## hcp aluminum (No. 194), V_Al^0, under -2.4% of biaxial strain in the (0001) plane, 36-atom cell, from the pure elements
DFT (PBE) results
formation energy: 0.45 eV
experimental value: Al (fcc, Fm-3m): vacancy formation energy 0.68 eV (muon trapping)

## cubic silver(I) oxide (No. 224), H_i^0, 24-atom cell, O-rich
PBE+D4 results
remark: doubtful: it includes the strain energy of another functional's geometry
formation energy: -0.17 eV

## zinc-blende beryllium selenide, Li_i^0, 32-atom cell, Be-rich
PBEsol+D3 results
remark: doubtful: it includes the strain energy of another functional's geometry
formation energy: 1.29 eV

## Hg2ZnTe3 (No. 5), Zn_Te^0 (2-fold site), 24-atom cell, from the pure elements
r²SCAN+rVV10 results
remark: doubtful: it includes the strain energy of another functional's geometry
formation energy: 1.54 eV

## WMoB4 (No. 160), V_Mo^0, 24-atom cell, from the pure elements
DFT (PBE) results
remark: doubtful: it includes the strain energy of another functional's geometry
formation energy: 2.84 eV

## rock-salt PbTe (Fm-3m), neutral Te interstitial, 32-atom cell, Te-rich
DFT (PBE) results
remark: doubtful: it includes the strain energy of another functional's geometry
formation energy: 2.82 eV

## Ge2Sb2Te5 (GST-225) (No. 8), V_Te^0 (site 4 of 5), 36-atom cell, from the pure elements
r²SCAN+rVV10 results
remark: doubtful: it includes the strain energy of another functional's geometry
formation energy: 1.72 eV

## CuGaS2 (Pmn21), neutral Cu vacancy, 32-atom cell, from the pure elements
DFT (PBE) results
formation energy: 0.42 eV

## spinel zinc gallate, Ga_Zn^0, 28-atom cell, from the pure elements
WC results
remark: doubtful: it includes the strain energy of another functional's geometry
formation energy: 1.13 eV

## TiCrC2 (No. 166), Ti_Cr^0, 28-atom cell, from the pure elements
rSCAN results
remark: doubtful: it includes the strain energy of another functional's geometry
formation energy: -2.08 eV

## BaTiSi3O9 (No. 188), H_i^0, 28-atom cell, from the pure elements
DFT (LDA) results
remark: doubtful: it includes the strain energy of another functional's geometry
formation energy: 1.24 eV

## Mg6SbAs3 (No. 8), V_Mg^0 (site 6 of 6), 30-atom cell, from the pure elements
MACE-MPA-0 (machine-learned potential) results
formation energy: 1.50 eV

## Sr2PbO4-type cadmium orthostannate, O_i^0, 28-atom cell, from the pure elements
DFT (PBEsol) results
formation energy: 1.63 eV

## InAlO3 (No. 194), V_In^0, 30-atom cell, from the pure elements
SevenNet-0+D3(BJ) (machine-learned potential) results
formation energy: 8.06 eV

## HfZr5N6 (No. 10), V_N^0 (site 2 of 4), 24-atom cell, from the pure elements
DFT (r2SCAN) results
formation energy: 3.53 eV

## Ga3Al3P2As4 (P3m1), neutral Ga vacancy (site 1 of 3), 36-atom cell, from the pure elements
DFT (LDA) results
remark: doubtful: it includes the strain energy of another functional's geometry
formation energy: 3.53 eV

## GaAlNP (No. 156), V_Ga^0 (next to 1 N and 3 P), under -1% of biaxial strain in the (0001) plane (on the ordered crystal's own axes), 32-atom cell, from the pure elements
DFT (PBE) results
remark: doubtful: it includes the strain energy of another functional's geometry
formation energy: -1.16 eV

## ZnHgSTe (P3m1), neutral Hg vacancy, 36-atom cell, from the pure elements
DFT (r2SCAN) results
remark: doubtful
formation energy: 2.04 eV

## rock-salt cadmium sulphide (No. 225), V_S^0, 32-atom cell, Cd-rich
MACE-MPA-0+D3(BJ) (machine-learned potential) results
formation energy: 1.03 eV

## SnSi4Ge5 (No. 8), V_Si^0 (site 3 of 4), 30-atom cell, from the pure elements
PW91 results
remark: doubtful: it includes the strain energy of another functional's geometry
formation energy: 2.13 eV

## HfTi2NbSi8 (No. 6), V_Si^0 (site 1 of 8), 24-atom cell, from the pure elements
PET-MAD-S 1.6 (machine-learned potential) results
formation energy: 0.59 eV

## Hf5N5O2 (No. 12), V_O^0, 36-atom cell, from the pure elements
SevenNet-l3i5 (machine-learned potential) results
formation energy: 6.31 eV

## YNbMo4 (No. 216), V_Mo^0, 24-atom cell, from the pure elements
DFT (PBEsol) results
formation energy: 3.12 eV

## Pt2Se3Te, V_Te^0 in a sheet, 24-atom cell, from the pure elements
DFT (PBE) results
remark: doubtful: it includes the strain energy of another functional's geometry
formation energy: 1.45 eV

## Si6Ge5Sn (P3m1), neutral Si vacancy (site 2 of 6), 36-atom cell, from the pure elements
DFT (PBE) results
remark: doubtful
formation energy: 0.16 eV

## Zr3CN (No. 161), V_N^0, 30-atom cell, from the pure elements
DFT (LDA) results
remark: doubtful: it includes the strain energy of another functional's geometry
formation energy: 4.40 eV

## anti-rutile dititanium nitride, V_Ti^0, 24-atom cell, N-rich
DFT (LDA) results
remark: doubtful: it includes the strain energy of another functional's geometry
formation energy: 1.81 eV

## PbCdSSe (No. 160), V_S^0, 28-atom cell, from the pure elements
DFT (LDA) results
remark: doubtful: it includes the strain energy of another functional's geometry
formation energy: 2.66 eV

## GaAl3P3As (R3m), neutral P vacancy (next to 4 Al), 32-atom cell, from the pure elements
DFT (PBE) results
remark: doubtful: it includes the strain energy of another functional's geometry
formation energy: 3.74 eV

## MgSn2Br6 (No. 162), V_Sn^0, 27-atom cell, from the pure elements
DFT (PBEsol) results
formation energy: 1.92 eV

## V5Si3 (pentavanadium trisilicide) (No. 193), Vac_Si^0, 32-atom cell, V-rich
DFT (r2SCAN) results
remark: doubtful: it includes the strain energy of another functional's geometry
formation energy: 2.55 eV

## Mo4S3Se3Te2 (No. 156), Te_Se^0 (site 1 of 3), 36-atom cell, from the pure elements
PBE+D3(BJ) results
formation energy: 0.70 eV